With r2SCAN meta-GGA, we obtain for the 14 O atoms (those within 4 Å of the defect) at an O vacancy (charge 0; the missing O was bonded to 1 In, 1 Ga and 2 Zn; nearest metals Zn at 1.4 Å, Zn at 1.7 Å, In at 2.3 Å, Ga at 2.7 Å and Ga at 3.1 Å) in a-InGaZnO4 (cooling rate 3 K/ps) (remark: not checked against measurements; a learned potential made the glass; includes a lasting rearrangement of the glass) a mean initial-state O 1s binding-energy shift (relative to the same atoms without the defect) of 0.04 eV.